- cubic AmNaFr2I6 in Fm-3m, no. 225: r2SCAN+rVV10 shifted to the HSE06 gap absorption coefficient at 589 nm from direct transitions 8.9 per μm, theoretical maximum power conversion efficiency of a 0.5 μm thick solar cell from direct absorption 22.9 %
- orthorhombic Pt2Ti in Cmcm, no. 63: r²SCAN EFG tensor eigenvalue Vzz for Pt -16.5 ×10²¹ V/m², η of the EFG at Pt 0.14
- Sr3ScP3 in P21/c, Sc vacancy: r2SCAN+rVV10 with HSE06 band edges (1+/2-) thermodynamic transition level above the valence band edge 1.28 eV, (1+/2-) thermodynamic transition level below the conduction band edge 1.07 eV, (2-/3-) thermodynamic transition level above the valence band edge 1.38 eV, (2-/3-) thermodynamic transition level below the conduction band edge 0.97 eV
- orthorhombic ScAuTe2 in Amm2, no. 38, recoil-free γ-ray resonance absorption by gold-197: r2SCAN+rVV10 quadrupolar splitting for Au 0.36 mm/s, EFG tensor eigenvalue Vzz for Au 3.02 ×10²¹ V/m², η of the EFG at Au 0.84